Computed values

TiSi2 (titanium disilicide) (Cmcm), point defect Fe_Si, most stable of the symmetry-inequivalent sites | RPBE on r2SCAN geometries (remark: not checked against measurements) | Fe impurity formation energy, referenced to bulk Fe and bulk Si: 0.46 eV
SiMe3(NMe2) adsorbed on Ge(100)-(2×1), with one SH and one H on each dimer, and every SH on the same side of the row, coverage 0.78 per nm², intact | RPBE-D3//r2SCAN+rVV10 (remark: not checked against measurements; at best metastable, as a reacted form is lower in r2SCAN+rVV10) | ΔE_ads (negative means binding): -0.54 eV